First-principles data

Zr2CrSi2 (C2/m); r2SCAN meta-GGA; net magnetic moment μ: 0.00 μ_B/atom
Cr3TaS8 (R-3m); r2SCAN meta-GGA; net magnetic moment μ: 0.59 μ_B/atom
In3Au2Ti3 (P-62m); r2SCAN meta-GGA; net magnetic moment μ: 0.09 μ_B/atom
CeBe13 (Fm-3c); r2SCAN meta-GGA; net magnetic moment μ: 0.06 μ_B/atom
LaYRu4 (R3m); r2SCAN meta-GGA; net magnetic moment μ: 0.00 μ_B/atom
CrBiO4 (Fddd); r2SCAN+U; net magnetic moment μ: 0.17 μ_B/atom
HfVFe (Imma); r2SCAN meta-GGA; net magnetic moment μ: 0.16 μ_B/atom
Mn3VHf2 (R-3m); r2SCAN meta-GGA; net magnetic moment μ: 0.63 μ_B/atom
Cs2NaCrAs2 (Ibam); r2SCAN+rVV10; net magnetic moment μ: 0.50 μ_B/atom
Pu2O(PO4)2 (C2221); r2SCAN+U; net magnetic moment μ: 0.62 μ_B/atom
Fe4VHf5 (P4/mmm); r2SCAN meta-GGA; net magnetic moment μ: 0.01 μ_B/atom
NiGdGeSi (Cmcm); r2SCAN meta-GGA; net magnetic moment μ: 0.00 μ_B/atom
FeBaH2P3O11 (P1); r2SCAN+U; net magnetic moment μ: 0.00 μ_B/atom
RuHfSr2O6 (I4/m); r2SCAN meta-GGA; net magnetic moment μ: 0.20 μ_B/atom
Fr3Mn2I8 (R-3m); r2SCAN+U+rVV10; net magnetic moment μ: 0.69 μ_B/atom
RuIn3K4O8 (R-3m); r2SCAN meta-GGA; net magnetic moment μ: 0.00 μ_B/atom